First-principles data

With r2SCAN with independent particles and HSE06's gap, at 589 nm, we obtain for tin oxide (SnO) (No. 14) a birefringence at 589 nm, if that lies below the direct gap of 0.194 and a refractive index at 589 nm, if that lies below the direct gap of 2.63.